Calculations on antipolar orthorhombic (Pbca) Hf0.5Zr0.5O2 with Y on 6.25% of the cation sites and compensating vacancies on 1.56% of the O sites (clamped to the polar phase's (111) plane at +1% biaxial strain, in its own lowest orientation, one quasi-random Hf15Zr15Y2O63 cell) with DFT-LDA (remark: not checked against measurements) yield a minimum pseudocubic lattice parameter of 5.012 angstrom, an intermediate-length cell edge in the pseudocubic setting of 5.064 angstrom and a maximum pseudocubic lattice parameter of 5.220 angstrom.